Simulation summary

RPBE//rev-vdW-DF2 gives BI3* dissociation to BI2* + I* at the (321) surface of molybdenum (remark: an adsorbate has partly split; the saddle is mainly another motion than the bond's breaking; a reactant or product has no intact minimum; further bonds break past the saddle) a barrier height from the adsorbed reactant to the transition state of 0.02 eV.

RPBE//rev-vdW-DF2 gives CH3CH2CHC* dissociation to CH3CHCHC* + H* at the (100) surface of iridium a barrier height from the adsorbed reactant to the transition state of 0.69 eV.